r2SCAN with half a core hole predicts that an O atom (of a hydroxyl; neighbours Zn at 1.92 Å (which has 4 O), Zn at 2.11 Å (4 O), Zn at 2.21 Å (4 O); H at 0.976 Å; 0.98 Å from the defect) at interstitial H (charge +1; as a hydroxyl; nearest metals Zn at 2.4 Å, Zn at 2.4 Å, Zn at 2.4 Å, Zn at 2.7 Å and Ga at 2.7 Å) in amorphous gallium-zinc oxide (1:1 Ga:Zn) (broadening of 1 eV, energy axis shifted so the ZnO peak matches experiment) (remark: not checked against measurements; a learned potential made the glass) has an O K-edge XANES peak height (absolute cross section, peak 1 of 2) of 1.20 Mb and an oxygen K-edge photoabsorption cross section at peak 2 of 2 of 1.19 Mb.

r2SCAN with a full core hole predicts that an O atom (neighbours Ga at 1.88 Å (which has 3 O), In at 2.07 Å (5 O), In at 2.10 Å (6 O); 2.94 Å from the defect) at an O vacancy (charge 0; the missing O was bonded to 2 In, 1 Ga and 1 Zn; nearest metals Ga at 1.4 Å, In at 2.0 Å, In at 2.2 Å, Zn at 2.6 Å and Ga at 3.2 Å) in amorphous In-Ga-Zn oxide (In:Ga:Zn = 3:1:1) (remark: such values missed their lab check; a learned potential made the glass; it may ionize in a larger cell) has an O K-edge absorption onset shift relative to the same atom without the defect of -0.69 eV and an O K-edge XAS centroid shift vs. the same atom in the defect-free structure of 0.16 eV.

LAK on r2SCAN geometries predicts that AlP (F-43m) with S on 6.25% of the P sites (1.5×10²¹ cm⁻³) (periodic array of neutral dopants, at the undoped r2SCAN lattice, no spin-orbit coupling) (remark: not checked against measurements) has a Fermi level relative to the conduction band minimum of the undoped host at the same electron concentration with a jellium background of 0.479 eV.

rev-vdW-DF2 gives Hf(HF)NF3(ads) → HfNF3(ads) + HF(ads) on mixed-terminated (Hf/N) HfN(100) (remark: this method missed its lab check; freeing the products takes more than this barrier; a reactant or product has no intact minimum) a reaction barrier measured from the adsorbed reactant of 0.45 eV.

rev-vdW-DF2 gives the band of the Si-H stretch of SiH bonded to Ge and two Si (one mode per cell) at the reacting site after the step SiH2* → SiH* + H* (bridging neighbouring atoms of two dimers in one row (Ge and Ge)) on otherwise bare Si(001)-2×1 (2.4 nm² supercell) (remark: the product may have lower forms) a harm. freq. of 2081 cm⁻¹.

ωB97M-V/SMD//B3LYP-D4 gives the cleavage of the Si–Si bond in the Si cluster model Si(OH)3-SiH(SiH3)2 by aqueous OH⁻ (extra explicit waters: 3, etchant: 1 M, mechanism: associative) (remark: this method missed its lab check) a Gibbs free energy of association of the separated reactants into the reactant complex at 25 °C of -16.9 kJ/mol, a G(TS1) − G(separated reactants) for Si–O bond formation with H transfer at 25 °C of 34.1 kJ/mol, a Gibbs free energy of the first intermediate (adduct) relative to the separated reactants at 25 °C of 6.2 kJ/mol, a G_rel of intermediate 2 after bond scission and attachment of a new group to the center (25 °C, reference: separated reactants) of -47.3 kJ/mol, a ΔG‡ for H transfer via TS3 measured from the separated reactants at 25 °C of -30.9 kJ/mol and a G_rel of the product complex (25 °C, reference: infinitely separated reactants) of -110.6 kJ/mol.

RPBE predicts that Al transport along the Σ5 (001) twist grain boundary in fcc Ir (remark: the same calculation in r2SCAN missed its lab check) has a ΔE for moving the solute from its most stable bulk Ir site to the segregation site (negative = downhill) of -0.21 eV.

PBEsol at r2SCAN's lattice predicts that the (O_i + Si_Ga) complex in β-gallium(III) oxide [No. 12] (charge +1, at a 4-fold site of Ga and a 3-fold site of O, Cs symmetry, local vibrational mode: the 2nd highest of 5) (remark: its lab check passed, but had no case like this) has a harm. freq. of 921 cm⁻¹.

DFT-HSE06 gives Y on Ge's site in rutile GeO2 [P42/mnm] (charge 0, spin 1/2, about Cs symmetry, nucleus: Ge with 6 O at 1.88 to 1.91 Å, 4.28 Å from the atom with the most spin, mean of 2 alike) (remark: the isotropic part lacks core polarization) a germanium-73 hyperfine tensor eigenvalue closest to zero of 1.15 MHz, a ⁷³Ge principal hyperfine coupling constant of intermediate magnitude of 1.44 MHz and a principal component of A(⁷³Ge) with the largest absolute value of 1.45 MHz.

r2SCAN ΔSCF on HSE06 geometries predicts that an added Sn atom (bonded to 6 O at 1.92 to 2.28 Å; 2.3 Å into the amorphous InGa3Zn2O8 from the interface) at Sn on Ga's site with added H (charge +2; 2.3 Å into the amorphous InGa3Zn2O8 from the interface) in a stack of amorphous HfO2/amorphous InGa3Zn2O8 heterostructure (remark: atoms' shifts narrowly missed their lab check; one small model of the interface; includes a wider rearrangement of the stack; atoms move off their sites) has a Sn 3d5/2 photoelectron binding energy Eb (from the a-InGa3Zn2O8 valence-band top, scale anchored to one experimental line) of 484.87 eV.

DFT-HSE06 predicts that Ag_C in diamond (carbon) (charge -1, spin 1, about C3v symmetry, nucleus: C with 4 C at 1.51 to 1.55 Å, 3.98 Å from the atom with the most spin, mean of 3 alike) has an isotropic ¹³C hyperfine coupling constant of 12.3 MHz, a ¹³C anisotropic hyperfine parameter b (A∥ = a + 2b) of 1.41 MHz, a N↑ − N↓ in the atom's Voronoi cell of 0.022 electrons, a site-projected net spin of s character (PAW sphere) of 0.004 electrons and a PAW-sphere p spin population of the atom of 0.013 electrons.

r2SCAN+rVV10//rev-vdW-DF2 gives the reaction AlH3(N(CH3)3)* → AlH2(N(CH3)3)* + H* on Al/Ni-terminated NiAl(110) precovered with 3.2 PF3 per nm² (0.94 nm² surface supercell) (remark: the same calculation in rev-vdW-DF2 missed its lab check on clean surfaces' barriers) a reaction barrier measured from the adsorbed reactant of 0.01 eV, a TS energy vs. gas-phase reactant of -2.45 eV and a change in transition-state energy from the clean surface, with both energies relative to the gas of -0.20 eV.